Computed values

## aqueous [Hf(C3H2O4)2(H2O)3], distorted pentagonal bipyramidal, singlet, ligand bound by 4 carboxyl O; ligand, in any protonation state: malonate
B3LYP-D4/C-PCM with no outer waters results
max. harmonic vib. freq.: 3823 cm⁻¹

## [Co(C₂H₃N₃)₂(H₂O)₄]2+ in water, octahedral, quartet, ligand bound by 2 ring N, protonated at ring N ×2; ligand, in any protonation state: 1,2,4-triazole
B3LYP-D4/C-PCM with no outer waters results
max. harmonic vib. freq.: 3832 cm⁻¹

## [Ru(C₉H₆NO)(H₂O)₄]2+ in water, octahedral, doublet, ligand bound by 1 phenolic O and 1 ring N; ligand, in any protonation state: 8-hydroxyquinolinate
B3LYP-D4/C-PCM with no outer waters results
max. harmonic vib. freq.: 3803 cm⁻¹

## [SrCl(OH)(H₂O)₅] in aqueous solution, distorted pentagonal bipyramidal, singlet
B3LYP-D4/C-PCM with no outer waters results
max. harmonic vib. freq.: 3847 cm⁻¹

## aqueous species HfF₅(OH)²⁻, octahedral structure, 2S + 1 = 1
B3LYP-D4/C-PCM with no outer waters results
max. harmonic vib. freq.: 3843 cm⁻¹

## [In(SO₄)₂(H₂O)₄]− in water, octahedral, singlet, ligand bound by 2 sulfuryl O; ligand, in any protonation state: sulfate
B3LYP-D4/C-PCM with no outer waters results
max. harmonic vib. freq.: 3774 cm⁻¹

## [Zn(C₃H₆NO₂)(H₂O)₄]+ in aqueous media, octahedral, singlet, ligand bound by 1 amine N and 1 carboxyl O; ligand, in any protonation state: β-alaninate
B3LYP-D4/C-PCM with no outer waters results
max. harmonic vib. freq.: 3832 cm⁻¹

## [Pd(C₂H₇NO)(H₂O)₂]2+ in water, square planar, singlet, ligand bound by 1 alcohol OH and 1 amine N, protonated at coordinated alcohol O; ligand, in any protonation state: ethanolamine
B3LYP-D4/C-PCM with no outer waters results
max. harmonic vib. freq.: 3779 cm⁻¹

## aqueous [Rh(OH)3(H2O)3], octahedral, singlet
B3LYP-D4/C-PCM with no outer waters results
max. harmonic vib. freq.: 3797 cm⁻¹

## aqueous [SbOCl(OH)4]²⁻, octahedral, singlet
B3LYP-D4/C-PCM with no outer waters results
max. harmonic vib. freq.: 3785 cm⁻¹

## [Ge(C₆H₄O₂)(OH)₂(H₂O)] in aqueous solution, trigonal bipyramidal, singlet, ligand bound by 2 phenolic O; ligand, in any protonation state: catecholate
B3LYP-D4/C-PCM with no outer waters results
max. harmonic vib. freq.: 3791 cm⁻¹

## aqueous [Al(CH₄N₂O)(H₂O)₅]³⁺ ion, octahedral, singlet, ligand bound by 1 carbonyl O; ligand, in any protonation state: urea
B3LYP-D4/C-PCM with no outer waters results
max. harmonic vib. freq.: 3801 cm⁻¹

## [Al(H₃SiO₄)(OH)(H₂O)₄]+ in aqueous media, octahedral, singlet, ligand bound by 1 O, protonated at O ×3; ligand, in any protonation state: silicate
B3LYP-D4/C-PCM with no outer waters results
max. harmonic vib. freq.: 3851 cm⁻¹

## aqueous [WOF3(OH)(H2O)], distorted octahedral, singlet
B3LYP-D4/C-PCM with no outer waters results
max. harmonic vib. freq.: 3807 cm⁻¹

## [SiF₄(H₂O)₂] in aqueous solution, octahedral structure, 2S + 1 = 1
B3LYP-D4/C-PCM with no outer waters results
max. harmonic vib. freq.: 3788 cm⁻¹

## aqueous [Ni(C6H4NO2)(H2O)4]⁺, octahedral, triplet, ligand bound by 1 carboxyl O and 1 ring N; ligand, in any protonation state: picolinate
B3LYP-D4/C-PCM with no outer waters results
max. harmonic vib. freq.: 3825 cm⁻¹

## [Hg(OH)₂(H₂O)] in aqueous solution, T-shaped, singlet
B3LYP-D4/C-PCM with no outer waters results
max. harmonic vib. freq.: 3844 cm⁻¹

## [IrCl₃(H₂O)₃]+ in aqueous media, octahedral structure, 2S + 1 = 2
B3LYP-D4/C-PCM with no outer waters results
max. harmonic vib. freq.: 3756 cm⁻¹

## aqueous [In(NH₃)₂(H₂O)₄]³⁺ ion, octahedral structure, 2S + 1 = 1
B3LYP-D4/C-PCM with no outer waters results
max. harmonic vib. freq.: 3798 cm⁻¹

## doubly charged C₃H₄O₃ anion in the aqueous phase, singlet; ligand, in any protonation state: L-lactate
B3LYP-D4/C-PCM with no outer waters results
max. harmonic vib. freq.: 3094 cm⁻¹

## [B(C₂O₄)(OH)₂]− in water, tetrahedral, singlet, ligand bound by 2 carboxyl O; ligand, in any protonation state: oxalate
B3LYP-D4/C-PCM with no outer waters results
max. harmonic vib. freq.: 3826 cm⁻¹

## [Zn(C₅H₈NO₂)(H₂O)₄]+ in aqueous media, octahedral, singlet, ligand bound by 1 amine N and 1 carboxyl O; ligand, in any protonation state: L-prolinate
B3LYP-D4/C-PCM with no outer waters results
max. harmonic vib. freq.: 3831 cm⁻¹

## [Cu(C₂H₆O₂)(H₂O)₅]2+ in water, octahedral, doublet, ligand bound by 1 alcohol OH, protonated at alcohol O and coordinated alcohol O; ligand, in any protonation state: ethylene glycol
B3LYP-D4/C-PCM with no outer waters results
max. harmonic vib. freq.: 3841 cm⁻¹

## [MoO₂(C₆H₆O₇)(OH)]− in water, distorted octahedral, singlet, ligand bound by 1 alcohol O and 2 carboxyl O, protonated at carboxyl O ×2; ligand, in any protonation state: citrate
B3LYP-D4/C-PCM with no outer waters results
max. harmonic vib. freq.: 3771 cm⁻¹